Computed values

Task: estimate the HSE06 result for Mn(BF4)2 (C2/m, monoclinic).
Answer: calculated band-gap energy 7.27 eV

Task: estimate the r²SCAN+rVV10 result for Y3Zr2N4 (P-3m1, trigonal).
Answer: mean Y Bader volume 17.8 Å^3, mean Zr Bader volume 11.8 Å^3 and mean N Bader volume 14.1 Å^3